Calculated properties

optB88-vdW//r2SCAN+rVV10 predicts that the reaction O-H* + Hf(NMe2)4 → O-Hf(NMe2)3* + HNMe2 (Hf(NMe2)4 = tetrakis(dimethylamido)hafnium) at a full inhibitor layer of bis(dimethylamino)dimethylsilane (bound by SiMe2(NMe2)2 + H* → SiC4H12N* + C2H7N; 2.0 per nm²), less one molecule per cell, on (0001) surface of β-Si3N4 with 6.0 OH and 6.0 NH groups per square nanometre (1.50 nm² cell) (remark: not checked against measurements; the slab has a lower form) has a final-state energy with products adsorbed, relative to reactants at infinite separation of -1.96 eV.
DFT (PBEsol) predicts that Cu substituting for Si at the Σ13 (510)[001] symmetric tilt grain boundary in diamond-cubic Si (charge 0, one solute atom per 1.51 nm²) (remark: not checked against measurements) has a segregation energy at the preferred site with respect to the substitutional position in bulk Si (negative = exothermic) of -0.76 eV.
ωB97M-V//ωB97X-D3(BJ) predicts that gaseous Ti(NHMe)3 (name: tris(methylamido)titanium) (remark: not checked against measurements) has an adiabatic ionisation energy of 5.94 eV.
HSE06 hybrid DFT gives an O atom (bonded to 2 Si at 1.62 to 1.69 Å with an angle of 140°; 3.4 Å from the defect's centre; 1.0 Å into the amorphous SiO2 from the Si0.75Ge0.25/SiO2 interface at the channel's upper face) at a Si dangling bond (backed by two Si and one Ge) (charge -1; 0.1 Å into the Si0.75Ge0.25 from the Si0.75Ge0.25/SiO2 interface at the channel's upper face) in a stack of HfO2 with an interfacial layer of SiO2 on Si0.75Ge0.25(001) strained to match silicon (remark: one small model of the interface; the alloy is an ordered stand-in) a ground-state IAO charge of O of -0.91 e.
a collision-limit estimate on ωB97M(2)//PBE0-D3(BJ) with Lindemann falloff predicts that the gas-phase reaction BH2OC(CF3)(CHC(CF3)(O)) → BHOC(CF3)(CHC(CF3)(O)) + H (remark: not checked against measurements) has a log10 of an upper bound on the rate constant in s⁻¹ at 300 °C, in 100 Pa of N2 of -1.3.
rev-vdW-DF2 predicts that an ordered monolayer of the thiol C2H6S (R-SH → RS* + ½ H2, R = ethyl) on clean W(110) single-crystal surface (4.72 molecules per nm², 1 per cell) (remark: this kind of calculation missed its lab check) has a film thickness from the topmost atom of the uncoated substrate to the topmost atom of the monolayer, ignoring hydrogen of 3.8 Å.
scalar-relativistic Hartree-Fock predicts that an isolated neutral P–Fe atom pair (lowest electronic state found, relative to the separate atoms) (remark: not checked against measurements) has an interatomic potential energy U(r) at r = 1.1 Å of 41.24 eV, an interatomic potential energy U(r) at r = 1.2 Å of 27.20 eV, an interatomic potential energy U(r) at r = 1.3 Å of 18.32 eV, an interatomic potential energy U(r) at r = 1.4 Å of 12.52 eV, an interatomic potential energy U(r) at r = 1.5 Å of 8.684 eV and an interatomic potential energy U(r) at r = 1.6 Å of 5.999 eV.
r2SCAN meta-GGA predicts that Ti at the Ir(111)/β-Si3N4(0001) coincidence interface (most stable interstitial site, one solute atom per 1.60 nm², matched at 25:3 surface cells, rotated by 30°, Si3N4 strained by 3.2% and 3.2%) (remark: not checked against measurements; an idealized interface, with no sites tried inside the Si3N4) has a ΔE_seg (bulk Ir substitutional reference, negative = exothermic segregation) of -0.58 eV.
r2SCAN+rVV10 gives tetrakis(dimethylamido)hafnium adsorbed on a full inhibitor layer of aniline (bound by aniline + OH* → C6H6N* + H2O; 2.7 per nm²), less one molecule per cell, on Mo native oxide, modeled as a-MoO3 with 4.1 OH/nm² (1.46 nm² cell) (remark: one patch of a glass that a learned potential made) a minimum interatomic distance between Hf of the adsorbed molecule and O of the substrate surface of 2.16 Å, a height of the precursor Hf atom above the topmost heavy atom of the undisturbed layer of -1.0 Å and a net Bader charge on the adsorbed molecule of 0.89 e.
r2SCAN+rVV10 predicts that O-covered Ru(10-10) at a coverage of 4.4 O atoms/nm², starting from the clean surface (0.92 nm² cell) (remark: from a provisional projection; r2SCAN+rVV10's magnetism here may be an artefact) has an average back-bond ICOHP to Ru before surface modification (bonds that stay intact, surface Ru that receives 1 added O) of -1.61 eV and an average back-bond ICOHP to Ru after surface modification (unbroken bonds, surface Ru with 1 added O) of -1.46 eV.
r2SCAN meta-GGA gives V_O in amorphous In-Ga-Zn-O (In:Ga:Zn = 1:3:6 at. ratio) (154-atom sample no. 7) (remark: a learned potential made the glass; not checked against measurements; the RPA puts such levels lower in energy) an Ec − E(+2/0), lowest-energy site for each charge state of -0.06 eV.
r2SCAN+rVV10 predicts that tetragonal (P42/nmc) HfO2 with Ca on 3.12% of the cation sites and compensating vacancies on 1.56% of the O sites (clamped to the polar phase's (001) plane at -3% biaxial strain, in its own lowest orientation, one quasi-random Hf31CaO63 cell) (remark: not checked against measurements) has a shortest edge length of the pseudo-cubic unit cell of 4.871 Å, an intermediate axis length of the pseudocubic unit cell of 5.078 Å and a longest pseudocubic lattice parameter of 5.220 Å.